Relaxed structures from a DFT study of these cases:
- bulk polar (Pca21) Hf0.5Zr0.5O2; ordered alloy, stress-free
- bulk rock-salt TiN; stress-free
- a shorted capacitor of polar (Pca21) Hf0.5Zr0.5O2 (001) between Ti-ended TiN(111) electrodes; 8 cation planes thick, ordered alloy, rock-salt TiN strained to fit the film, abrupt single-domain model

They can include metastable forms, forms that only their symmetry keeps from distorting, and reference structures, such as a clean host or a free molecule. Many lattices were held, and may come from another functional. Learned potentials proposed many of the starting structures, and made any amorphous part.

A periodic stack of film and electrode (24 Hf, 30 N, 96 O, 40 Ti and 24 Zr atoms), relaxed in r2SCAN+rVV10 with its third lattice vector free:
214
Lattice="5.2453 0 0 0.0046 15.1053 0 1.056 -7.2765 29.9176" pbc="T T T"
Hf 5.243 9.932 0.003
Zr 2.62 12.595 0.029
O 0.845 1.51 0.7
O 3.507 5.946 0.669
O 0.876 6.591 0.72
O 3.468 0.85 0.797
O 3.528 10.995 0.779
O 0.887 11.552 0.776
O 4.124 3.508 1.042
O 1.487 3.943 1.056
O 4.153 8.573 1.1
O 1.497 13.969 1.114
O 1.515 8.964 1.207
O 4.169 13.621 1.188
Hf 0.233 2.545 2.405
Zr 2.861 4.919 2.402
Zr 2.869 -0.126 2.493
Hf 0.269 7.598 2.464
Zr 2.878 9.957 2.496
Hf 0.256 12.626 2.474
O 4.616 0.903 3.24
O 1.968 1.565 3.177
O 4.622 5.922 3.173
O 1.996 6.595 3.184
O 4.649 10.952 3.24
O 2.015 11.643 3.217
O 3.91 3.552 3.646
O 1.268 3.921 3.65
O 3.94 8.571 3.699
O 1.296 8.957 3.737
O 3.937 13.606 3.734
O 1.282 13.992 3.716
Hf 5.161 4.896 4.948
Hf 5.156 -0.135 5.001
Zr 2.537 2.546 4.959
Zr 2.545 7.576 4.995
Hf 5.173 9.932 5.008
Zr 2.548 12.622 5.02
O 3.397 0.841 5.693
O 0.785 1.544 5.719
O 3.413 5.873 5.671
O 0.778 6.58 5.706
O 3.416 10.913 5.711
O 0.791 11.608 5.753
O 4.123 3.524 6.21
O 1.478 3.921 6.206
O 4.118 -1.508 6.273
O 1.47 -1.116 6.26
O 4.122 8.561 6.253
O 1.483 8.949 6.263
Zr 2.867 -0.124 7.529
Hf 5.493 2.563 7.499
Zr 2.867 4.901 7.496
Hf 5.505 7.595 7.513
Zr 2.873 9.949 7.53
Hf 5.504 12.637 7.54
O 4.629 0.873 8.239
O 2.004 1.584 8.209
O 4.635 5.91 8.214
O 2.015 6.622 8.203
O 2.015 11.651 8.245
O 4.636 10.949 8.268
O 1.292 3.937 8.743
O 3.939 -1.494 8.805
O 1.296 -1.101 8.798
O 3.934 3.539 8.751
O 3.947 8.58 8.791
O 1.3 8.968 8.794
Zr 2.544 2.535 10.043
Hf 5.166 4.905 10.009
Zr 2.546 7.597 10.045
Hf 5.142 -0.134 10.061
Hf 5.17 9.929 10.054
Zr 2.546 12.645 10.077
O 0.747 1.575 10.725
O 3.41 5.894 10.709
O 3.412 0.855 10.784
O 0.78 6.606 10.752
O 3.439 10.94 10.807
O 0.8 11.605 10.784
O 1.456 -1.113 11.325
O 4.107 3.549 11.268
O 1.468 3.948 11.263
O 4.128 8.574 11.338
O 1.493 8.965 11.339
O 4.104 -1.492 11.356
Hf 5.504 2.613 12.521
Zr 2.895 4.925 12.546
Hf 5.497 -2.498 12.574
Hf 5.522 7.587 12.57
Zr 2.904 9.943 12.602
Zr 2.845 -0.157 12.673
O 1.964 1.608 13.105
O 4.671 5.901 13.234
O 2.025 6.626 13.307
O 2.018 11.642 13.323
O 4.647 10.921 13.416
O 4.535 1.025 13.483
O 1.219 -1.1 13.816
O 3.993 3.589 13.789
O 1.382 3.911 13.784
O 4.012 -1.609 13.865
O 4.009 8.538 13.896
O 1.361 8.987 13.91
Zr 2.667 2.375 14.941
Zr 2.494 -2.35 15.089
Hf 4.894 -0.122 15.15
Hf 5.23 4.767 15.09
Zr 2.507 7.598 15.131
Hf 5.129 9.851 15.171
O 3.875 6.151 15.817
O 1.027 1.223 15.958
O 3.86 -3.861 16.135
O 1.203 -3.842 16.054
O 1.294 6.162 16.052
O 1.065 -1.352 16.279
O 1.467 3.595 16.269
O 3.85 8.661 16.442
O 3.788 1.368 16.461
O 1.184 8.686 16.456
O 3.793 -1.333 16.563
Zr 2.299 0.082 17.223
Hf 5.175 2.722 17.333
Zr 2.776 4.926 17.332
Hf 5.199 -2.717 17.419
Hf 5.157 7.112 17.375
Zr 2.531 10.022 17.454
O 3.53 3.245 18.639
O 0.925 -4.203 18.703
O 1.069 1.502 18.671
N 3.596 6.396 18.676
O 3.602 -2.894 18.759
O 0.942 -1.349 18.79
O 3.516 0.167 18.911
Ti 4.762 4.813 19.63
Ti 1.822 3.17 19.917
Ti 1.92 6.328 19.91
Ti 4.455 -4.364 20.025
Ti 4.419 1.707 20.033
Ti 1.866 -2.805 20.055
Ti 4.426 -1.318 20.083
Ti 1.797 0.177 20.114
Ti 4.386 7.699 20.061
Ti 1.741 9.365 20.089
O 2.752 4.735 21.047
N 2.696 1.708 21.141
N 5.331 3.252 21.059
N 5.333 6.242 21.096
N 2.671 7.811 21.125
N 2.709 -4.31 21.179
N 5.324 -2.82 21.163
N 2.685 -1.311 21.207
N 5.295 0.207 21.181
N 5.274 9.272 21.169
Ti 0.977 1.735 22.315
Ti 3.639 3.173 22.299
Ti 0.848 4.743 22.274
Ti 3.584 6.316 22.329
Ti 0.98 7.766 22.299
Ti 3.561 9.282 22.339
Ti 0.924 -4.31 22.365
Ti 3.564 -2.811 22.369
Ti 0.959 -1.31 22.384
Ti 3.578 0.195 22.352
N 4.451 1.727 23.548
N 1.842 3.242 23.502
N 4.454 4.737 23.497
N 1.819 6.247 23.51
N 4.43 7.758 23.546
N 4.435 -4.317 23.603
N 1.822 -2.811 23.609
N 4.444 -1.301 23.601
N 1.823 0.212 23.598
N 1.812 9.284 23.578
Ti 2.712 4.751 24.711
Ti 5.319 6.257 24.75
Ti 5.312 -5.841 24.805
Ti 2.69 -4.311 24.838
Ti 5.319 0.218 24.839
Ti 2.699 1.718 24.8
Ti 5.322 3.231 24.784
Ti 2.669 7.769 24.81
Ti 5.313 -2.809 24.86
Ti 2.703 -1.294 24.857
N 3.598 3.24 25.927
N 0.992 4.74 25.914
N 3.554 6.247 25.945
N 3.544 -5.83 26.013
N 0.97 -4.314 26.025
N 0.931 -1.278 26.039
N 3.565 0.216 26.026
N 0.944 1.715 26.013
N 6.154 7.775 25.993
N 3.587 -2.821 26.072
Ti 1.879 3.239 27.023
Ti 4.478 4.738 27.008
Ti 1.762 -5.815 27.14
Ti 4.485 -4.366 27.124
Ti 1.842 -2.771 27.124
Ti 4.412 1.747 27.136
Ti 1.79 6.26 27.051
Ti 4.384 7.747 27.097
Ti 4.453 -1.3 27.169
Ti 1.852 0.213 27.18
O 5.398 3.318 28.21
O 2.77 4.766 28.208
O 5.315 -5.974 28.371
O 5.195 6.281 28.444
O 2.525 7.684 28.379
O 2.53 1.821 28.481
Hf 6.18 7.765 29.825
Zr 3.634 -4.787 29.859
Hf 6.26 -2.298 29.881
Zr 3.613 0.285 29.856
